Simulation summary

[r2SCAN meta-GGA] an O vacancy near the interface of amorphous La2O3 on amorphous SiO2, 3.1 Å into the amorphous La2O3 from interface 1, at a site bonded to 4 La (remark: one site in one model; the glass itself may hold the carrier; the same calculation in HSE06 missed its lab check): thermodynamic charge-state transition energy (+1/0) measured from the valence band top of amorphous La2O3 = 3.36 eV
[TASK] near-interface oxygen vacancy in a-La2O3/a-HfO2, layer: amorphous HfO2, distance from interface 1: 5.4 Å, bonded atoms: 3 Hf (remark: one site in one model; a metastable level in HSE06; the glass itself may hold the carrier; the carrier is trapped on other atoms nearby; the same calculation in HSE06 missed its lab check): thermodynamic charge-state transition energy (0/-1) measured from the valence band top of amorphous La2O3 = 4.02 eV